DFT results

When a neutral missing Sn atom (v$_{Sn}$) (next to 3 In, 4 Ni and 2 Rh) in RhNi$_5$In$_3$Sn$_3$ in Pmm2 (24-atom cell) is calculated with HISS, the density of states within about 0.4 eV of the Fermi level is 0.361 states/eV per atom.
We ran DFT-LDA on a (11$\bar{2}$0) surface slab of Y$_2$PtTe (about 10 Å thick (on the ordered crystal's own axes), with Pd for the outermost Pt) and found that its work function is 3.34 eV.
When Li-site Ag (Ag$_{Li}$) in LiLa$_2$FeO$_6$ in R$\bar{3}$ (1 in 4) is calculated with r²SCAN+rVV10 (remark: not the ground state), the substitution energy is 4.66 eV.
When Cu$_2$ZnSiSe$_2$Te$_2$ in C2 is calculated with r2SCAN meta-GGA, the lattice constant a is 12.77 Å, the lattice constant b is 5.764 Å and the lattice constant c is 5.739 Å.
We ran r2SCAN meta-GGA on a neutral missing In atom (v$_{In}$) in Ag$_9$ZnIn$_2$ in P4/mmm (24-atom cell) and found that its density of states within about 0.4 eV of the Fermi level is 0.277 states/eV per atom.
We ran DFT (PBEsol) on YSc$_2$CuAl$_3$Ge$_2$ in Amm2 and found that its volume is 17.7 Å³ per atom.
We ran HSE06+D3 on a sheet of Mo2SeS3 in Pm (2 layers) and found that its mean distance to the nearest neighbour is 2.401 Å, its height between the outermost atoms is 9.614 Å and its mean spacing of the layers is 6.365 Å.
When V$_4$InC$_2$As in P$\bar{6}$m2 is calculated with DFT (PBEsol), the volume is 12.2 Å³ per atom.